Computed values

Compound & Space group & Functional & Result \\
\hline
intermetallic SrPtZn & P-6m2 & PET-OMAD-S (machine-learned potential) & E_form -0.6 eV atom⁻¹ \\
magnesium zinc tin oxide Mg3Zn3SnO8 & C2/m & SevenNet-l3i5 (machine-learned potential) & frequency of the lowest Γ-point optical mode (negative values denote imaginary frequencies) 52.61 cm⁻¹ \\